Calculated properties

* ordered Cd0.5Hg0.5Te(001) surface in Pnma, No. 62, film thickness 6.0 Å: r2SCAN ionization energy 4.77 eV
* Sr2CaV2O8 in Cm, No. 8: mBJ (remark: doubtful) hole mass (harmonic mean over directions) 2.946 m_e
* rubidium tin trichloride(001) surface in P21/m, No. 11, film thickness 7.8 Å: OFR2 electron affinity 1.67 eV
* NbWS3Se, neutral Se antisite on the S site (Se_S) (site 2 of 3) in a sheet, 36-atom supercell: PBEsol (remark: doubtful) work function 5.82 eV
* Zr4As3N in Pm-3m, No. 221: PET-OMAD-S (machine-learned potential) shear modulus (Hill average) 61.38 GPa, Young's modulus (Hill average) 160.4 GPa, highest zone-centre vibration of the computed cell 295.9 cm⁻¹, Poisson's ratio (Hill average) 0.307, longitudinal speed of sound in a polycrystal 5.619 km/s, transverse speed of sound in a polycrystal 2.967 km/s
* Ta3Ru4Al in P4/mmm, No. 123: r2SCAN+SOC density of states within about 0.2 eV of the Fermi level 0.581 states/eV per atom
* Cr3Ir in Pm-3n, Ta substituting for Cr, 1 in 24: r2SCAN lattice constant a 4.638 Å, mean distance from the doped site to its 14 nearest neighbours 2.741 Å, change in volume per atom 1.732 %
* MoRh4Pt4 in I4/mmm: MACE-MPA-0 (machine-learned potential) formation energy -0.17 eV per atom
* Ba2Sr6Ca in C2/m, No. 12: PBEsol density of states within about 0.2 eV of the Fermi level 1.348 states/eV per atom
* MnSn in P6/mmm, No. 191: PBEsol magnetic moment 1.06 μB per atom
* W6Mo3Cr3C2N10 in Cm, No. 8: r2SCAN (remark: doubtful: the cells may be in different spin or electronic states, so their differences needn't come from the stated change) formation energy -0.31 eV per atom
* scheelite-type lutetium orthovanadate in I41/a, No. 88, Ge at the vanadium position (Ge_V), substitution level 1/4: r2SCAN+D3(BJ) net spin moment of the cell 1 μB, largest spin moment on one atom 0.126 μB
* NbCr2Se6 in C2/m, No. 12, nanosheet, layer count 1: vdW-DF2 magnetic moment 0.57 μB per atom
* Ta2WSe2Te4 in P3m1, No. 156: r2SCAN+rVV10 lattice constant a 3.540 Å, lattice constant c 21.32 Å
* neptunium monotelluride(110) surface in Fm-3m, No. 225, film thickness 10.8 Å: PET-OMat-S (machine-learned potential) surface energy 0.74 J/m²
* In3AlP2Sb2 in Pm, No. 6, Se at the P position (Se_P) (next to 1 Al and 3 In), substitution level 1/8: r2SCAN lattice constant a 6.040 Å, lattice constant b 4.368 Å, lattice constant c 8.752 Å, mean distance from the doped site to its 4 nearest neighbours 2.714 Å, change in volume per atom 1.385 %